Computed values

crystal, space group, system, method, remark, result
K2AgSb, Cmcm, Ba on K's site, r²SCAN+rVV10 with HSE06 band edges, -, transition level ε(+1/0) measured from the VBM 1.64 eV; transition level ε(+1/0) measured down from the CBM 0.05 eV
monoclinic Bi2O9Sr4, P2_1/c, "Cr-for-Bi substitution, atomic position 4e: 0.33, 0.51, 0.84", r²SCAN with HSE06 band edges, further charges may be stable, transition level ε(+1/0) measured from the VBM 1.49 eV; transition level ε(+1/0) measured down from the CBM 0.87 eV
AlSiP, P3m1, "Se on P's site, site 1b at 1/3 2/3 0.09", DD-RSH-CAM, -, transition level ε(+1/0) measured from the VBM 1.68 eV; transition level ε(+1/0) measured down from the CBM 0.04 eV
4H-CSi, -, pair made of a S-for-C substitution and a Ga-for-Si substitution, DFT-r2SCAN, -, transition level ε(+1/0) measured from the VBM 2.46 eV